cubic PbTiO₃ in Pm-3m
functional: PW91
calculated band-gap energy: 1.65 eV

tetragonal TlAlAs₂ in P4/mmm, under 4.5 GPa
functional: GGA-PBE
calculated band-gap energy: 0.00 eV

monoclinic VO₄ in C2/c
functional: HSE06
calculated band-gap energy: 2.29 eV

orthorhombic InAl₃P₂As₂ in Pmm2, ε_[100] = -1.6%, uniaxial
functional: PBEsol+D3
calculated band-gap energy: 0.95 eV

Ge3Si5 in Amm2, +2% biaxial strain in the (100) plane
functional: GFN1-xTB (tight binding)
calculated band-gap energy: 0.00 eV

In2Sb2STe5, sheet
functional: HSE06@PBE
calculated band-gap energy: 0.98 eV

TiTa4VC4 in C2/m
functional: r²SCAN
calculated band-gap energy: 0.00 eV

BaCaHf2O6 in P4/mmm, on the lattice of BaSrHf2O6
functional: LDA
calculated band-gap energy: 3.50 eV